Computed values

At the transition-state theory on r²SCAN+rVV10 level, one H2 molecule on free-standing graphene with a divacancy whose 4 rim atoms are replaced by O (remark: not checked against measurements; rough, by a factor of ten or more; no tunnelling) shows a log10 of the crossing frequency in s⁻¹ through a single pore from the gas at 1 bar, 25 °C of -32.4, a base-10 logarithm of the per-pore translocation prefactor in s⁻¹ from the gas phase at 1 bar and 25 °C of 3.8, a log10 of the crossing frequency in s⁻¹ through a single pore from the gas at 1 bar, 400 °C of -10.7 and a base-10 logarithm of the per-pore translocation prefactor in s⁻¹ from the gas phase at 1 bar and 400 °C of 5.3.